Calculations on the gas-phase reaction V(O)H3 → V(O)H2 + H with PBE0-D3(BJ) yield a V-H distance to the leaving ligand in the reactant of 1.628 Å, a total Wiberg-Mayer bond order to the leaving ligand of 0.87, a relaxed force constant of the bond that breaks of 201 N/m, a Bader charge on the leaving ligand in the reactant of -0.38 e and an electronic dissociation energy to unrelaxed fragments of 213 kJ/mol.